Computed values

When NbAs(001)/Pt₂Ge(101̄1) is calculated with r²SCAN+rVV10 (remark: the work of separation and contact potential missed their lab checks), the work of separation is 2.44 J/m² and the contact potential is -0.68 eV. When antisite P on the In sublattice (P_In) in cubic InP [No. 216] is calculated with HSE06, the transition level above valence band (+2/+1) is 0.89 eV, the transition level below conduction band (+2/+1) is 0.52 eV, the transition level above valence band (+1/0) is 1.09 eV and the transition level below conduction band (+1/0) is 0.32 eV. When a Gd atom occupying a Cu lattice site (Gd_Cu) in Cu₂AlBS₄ [No. 82] (site 2c at 0 0.5 0.25) is calculated with r²SCAN with HSE06 band edges (remark: 4f levels left out), the transition level above valence band (+2/+1) is 1.54 eV, the transition level below conduction band (+2/+1) is 1.46 eV, the transition level below conduction band (+1/0) is 0.61 eV and the transition level below conduction band (0/-1) is 0.26 eV. We ran r2SCAN on recoil-free γ-ray resonance absorption by gold-197 in BaSrAu₄ [No. 191] and found that its quadrupole splitting (Au) is 2.76 mm/s, its field gradient Vzz (Au) is 26.1 ×10²¹ V/m² and its field gradient's asymmetry (Au) is 0.00. We ran r²SCAN+U on GeVO₄ [No. 82] (at 600 K) and found that its median speed (heat carriers) is 2.7 km/s. When the 193Ir Mössbauer spectrum of Ti3NiRhIrGa3 [P-6] is calculated with r2SCAN, the quadrupole splitting (Ir) is 3.80 mm/s, the field gradient Vzz (Ir) is 24.6 ×10²¹ V/m² and the field gradient's asymmetry (Ir) is 0.00. When CaCuAu [No. 187] is calculated with r2SCAN, the field gradient Vzz (Au) is 23.4 ×10²¹ V/m², the field gradient's asymmetry (Au) is 0.00, the quadrupole coupling size (Au) is 309 MHz and the highest NQR line (Au) is 154 MHz. When the Ca–Ca complex (Ca_La–Ca_La) in rhombohedral LaAlO₃ is calculated with HSE06 (remark: the host may rearrange around Ca_La–Ca_La(0)), the binding energy (positive if they attract) (Ca_La(0) + Ca_La(0) → Ca_La–Ca_La(0)) is 0.57 eV. When NaSr₂AmTi₄O₁₂ [No. 111] is calculated with r2SCAN, the other spins edge below the valence band top is 1.07 eV and the other spins edge above the conduction band bottom is 0.89 eV. When FePt₄ZnGa₂ [No. 123] is calculated with r²SCAN + SOC, the orbital moments (spins along c, Fe) is 0.014 μB and the orbital moments (spins along a, Fe) is 0.067 μB. When Li₂ZnGeS₄ [No. 7] is calculated with r2SCAN, the rms displacement at 298 K (Ge, a) is 0.092 Å, the rms displacement at 298 K (Ge, b) is 0.092 Å, the rms displacement at 298 K (Ge, c) is 0.094 Å, the rms displacement at 298 K (S, a) is 0.105 Å, the rms displacement at 298 K (S, b) is 0.110 Å and the rms displacement at 298 K (S, c) is 0.106 Å. When VMnIr₆ [No. 187] is calculated with r²SCAN + SOC, the magnetic anisotropy constant is 1.89 MJ/m³ and the magnetic anisotropy energy is 1.3 meV per magnetic atom.